- elementary step CH₂CCHCCH₂* + O* → CH₂CCHCCH* + OH* on Mo(111): RPBE//rev-vdW-DF2 energy barrier measured from the isolated adsorbed reactants 1.22 eV
- the reaction Rh(acac)(CO)2* + O* → Rh(CH3C(O)CHC(CH2)O)(CO)2* + OH* on Rh(211), acac: acetylacetonate: RPBE//rev-vdW-DF2 energy barrier measured from the isolated adsorbed reactants 1.60 eV
- reaction TaCl* + H* → Ta* + HCl* on N-terminated ε-TaN(10-11): optB88-vdW//rev-vdW-DF2 (remark: the same calculation in rev-vdW-DF2 missed its lab check; freeing the products takes more than this barrier; only an estimate, as no saddle converged; a reactant or product has no intact minimum) energy barrier measured from the isolated adsorbed reactants 3.66 eV
- surface step Ru(OH)* + H* → Ru* + H₂O* on the Ru(101̄1) surface: optB88-vdW//rev-vdW-DF2 (remark: the same calculation in rev-vdW-DF2 missed its lab check; the saddle is only one stage's, and another may be higher; DFT didn't follow the whole path) energy barrier measured from the isolated adsorbed reactants 1.41 eV
- HF(a) + O(a) → OH(a) + F(a) on Ir(211): r2SCAN+rVV10//rev-vdW-DF2 (remark: the same calculation in rev-vdW-DF2 missed its lab check) energy barrier measured from the isolated adsorbed reactants 0.01 eV
- surface reaction H₂O* + Br* → HBr* + OH* on the Si-terminated Mo₃Si(110) surface: r2SCAN+rVV10//rev-vdW-DF2 (remark: the same calculation in rev-vdW-DF2 missed its lab check) energy barrier measured from the isolated adsorbed reactants 0.75 eV
- elementary step CHCHC(CHC)CHCH* + O* → CHCHC(CHC)CHC* + OH* on Co(0001): r2SCAN+rVV10//rev-vdW-DF2 (remark: the same calculation in rev-vdW-DF2 missed its lab check; its magnetic state may differ from rev-vdW-DF2's) energy barrier measured from the isolated adsorbed reactants 1.30 eV
- the reaction Pt(MeCp)* + H* → Pt* + MeCpH* on Si-terminated PtSi(011) (axes b < a < c), MeCpH: 1-methylcyclopentadiene: RPBE//rev-vdW-DF2 (remark: the saddle is only one stage's, and another may be higher; DFT didn't follow the whole path; the saddle is mainly another motion than the bond's breaking) energy barrier measured from the isolated adsorbed reactants 1.67 eV
- the reaction Ti(N(CH3)2)2Cl2* + H* → Ti(N(CH3)2)2Cl* + HCl* on Si-terminated C54-TiSi2(111): optB88-vdW//rev-vdW-DF2 (remark: the same calculation in rev-vdW-DF2 missed its lab check) energy barrier measured from the isolated adsorbed reactants 1.92 eV
- reaction SiCl* + H* → HCl* + Si* on Si-terminated tetragonal MoSi₂(112): RPBE//rev-vdW-DF2 (remark: the surface itself rearranges) energy barrier measured from the isolated adsorbed reactants 1.46 eV
- the reaction MoO(NH2)(OH)* + H* → MoO(NH2)* + H2O* on Mo/N-terminated β-Mo2N(001): rev-vdW-DF2 (remark: this method missed its lab check; the saddle is only one stage's, and another may be higher; a much lower path may exist; DFT didn't follow the whole path) energy barrier measured from the isolated adsorbed reactants 1.72 eV
- reaction Ti(CH3CH(CH2)CH3)(N(CH3)2)2Cl* + H* → Ti(N(CH3)2)2Cl* + CH3CH(CH3)CH3* on Al-terminated γ-TiAl(110): RPBE//rev-vdW-DF2 energy barrier measured from the isolated adsorbed reactants 0.72 eV